WTiC in R3m was studied in DFT (PBE), where its enthalpy of formation equals -0.40 eV atom⁻¹.
Within WC, PtNiSi2 in Pmn21 (remark: doubtful: it includes the strain energy of another functional's geometry) is found to have an enthalpy of formation of -0.63 eV atom⁻¹.